Computed values

PET-MAD-S 1.6 (machine-learned potential) gives tetragonal RbBF$_4$ (P4/mbm, #127) (remark: without LO-TO splitting) a top optical phonon of 1314 cm⁻¹.

PBE predicts that rhombohedral ordered Ga$_{0.5}$Al$_{0.5}$Sb (R3m, #160) (remark: without LO-TO splitting) has a top optical phonon of 307 cm⁻¹.